DFT results

| Crystal | Case | Functional | Remark | Shortest W-N bond length between adsorbate and surface [Å] |
|---|---|---|---|---|
| W(NtBu)2(NMe2)2 adsorbed on bare cubic TaN(100), distorted | molecular adsorption, coverage 0.65 nm⁻² | rev-vdW-DF2 | the thin slab distorts; the surface is metastable, as it has a lower form; at best metastable, as a reacted form is lower in r2SCAN+rVV10; a bond of the surface opens | 1.95 |